orthorhombic ordered Sr₀.₂₅Ba₀.₇₅TiO₃ (space group Amm2) by DFT (PBEsol) => calculated smallest direct gap 1.818 eV
chalcopyrite BeCN₂ (space group I-42d) by HSE06 hybrid DFT => calculated smallest direct gap 5.203 eV, shear modulus (Hill average) 318.2 GPa, Young's modulus (Hill average) 731.0 GPa, elastic constant C11 685.9 GPa, elastic constant C12 114.2 GPa, elastic constant C13 226.8 GPa
monoclinic Ag₄Zn₂TiGeTe₈ (space group C2) by HSE06 hybrid DFT => calculated smallest direct gap 1.315 eV
orthorhombic ordered Zr₀.₇₅Ti₀.₂₅O₂ (space group Cmmm) by PBE0 => calculated smallest direct gap 5.146 eV
triclinic C₄H₈N₃O₄As (space group P1), under an applied pressure of 2 GPa by DFT-LDA => calculated smallest direct gap 3.299 eV
rhombohedral Cs₃TlF₄ (space group R3m) by PBE0 => calculated smallest direct gap 6.546 eV
monoclinic RbCdInI₄Br₂ (space group C2), biaxially strained by +1.5% in the (001) plane, cell otherwise fixed by vdW-DF2 (remark: doubtful: it relaxed to a cell whose proportions differ from the given one's by over 8%) => calculated smallest direct gap 1.249 eV
rhombohedral B₂PAs (space group R3m), -2.4% isotropic strain within the (10-10) plane by GW (G₀W₀@PBEsol) => calculated smallest direct gap 3.480 eV
rhombohedral ordered AlAs₀.₃₇₅Sb₀.₆₂₅ (space group R3m), R3m site ordering, fraction of unlike pairs = 25% by HSE06 hybrid DFT => calculated smallest direct gap 1.270 eV
orthorhombic PbHg₂STe₂ (space group Imm2) by HSE06 hybrid DFT => calculated smallest direct gap 1.208 eV
monoclinic CoI₃ (space group C2/m), uniaxial [010] strain of +0.8% by SCAN0 => calculated smallest direct gap 2.659 eV
monoclinic Mg₃Nb₂O₈ (space group C2/m) by HSE06 hybrid DFT => calculated smallest direct gap 6.215 eV